DFT results

r2SCAN+rVV10 gives a slab model of the tetragonal ZrO₂ (101) surface (P42/nmc, free-standing, 5 cation layers) (indices referred to a 3.6 × 3.6 × 5.2 Å cell, 4 O adsorbed as peroxide per 45 Å² surface cell on each side) (remark: not checked against measurements) an interplanar spacing of cation planes 1 and 2, indexed from the surface with the higher vacuum energy level of 3.063 Å, an interplanar spacing of cation planes 2 and 3, indexed from the surface with the higher vacuum energy level of 2.974 Å, an interplanar spacing of cation planes 3 and 4, indexed from the surface with the higher vacuum energy level of 3.002 Å and an interplanar spacing of cation planes 4 and 5, indexed from the surface with the higher vacuum energy level of 3.128 Å.
r2SCAN+rVV10 gives a vacuum-separated HfO₂ (001) slab containing 4 cation planes and constructed from the non-centrosymmetric orthorhombic structure (space group Pca2_1) (polar axis ∥ c, double-sided H₂O adsorption at 2 per 26 Å² per face) (remark: not checked against measurements; it may have no barrier to the lower form; only metastable) an interlayer spacing between cation layers 1 and 2 (numbered from the positively polarized surface) of 2.575 Å, an interlayer spacing between cation layers 2 and 3 (numbered from the positively polarized surface) of 2.527 Å and an interlayer spacing between cation layers 3 and 4 (numbered from the positively polarized surface) of 2.702 Å.
r2SCAN+rVV10 gives a vacuum-separated Hf₀.₅Zr₀.₅O₂ (111) slab containing 6 cation planes and constructed from the non-centrosymmetric orthorhombic structure (space group Pca2_1) (Ps along c, interleaved Hf and Zr atomic layers, nothing adsorbed) (remark: not checked against measurements) an interlayer spacing between cation layers 1 and 2 (numbered from the positively polarized surface) of 2.951 Å, an interlayer spacing between cation layers 2 and 3 (numbered from the positively polarized surface) of 2.963 Å, an interlayer spacing between cation layers 3 and 4 (numbered from the positively polarized surface) of 2.963 Å, an interlayer spacing between cation layers 4 and 5 (numbered from the positively polarized surface) of 2.958 Å and an interlayer spacing between cation layers 5 and 6 (numbered from the positively polarized surface) of 2.950 Å.